hexagonal lanthanum oxide (P-3m1, trigonal), Hf substituting for La next to interstitial H, charge -1, spin 1/2, about Cs symmetry, nucleus: La with 7 O at 2.36 to 2.84 Å, 3.86 Å from the atom with the most spin by r²SCAN on HSE06 geometries (remark: hardly checked against measurements for such a metal; a lower, rearranged state exists; the cell is far too small for this state; the orbital term is left out, and may be large; the isotropic part lacks core polarization) -> ¹³⁹La Fermi contact hyperfine coupling -5.88 MHz, axial component T of the ¹³⁹La A-tensor (A∥ = a_iso + 2T) 4.66 MHz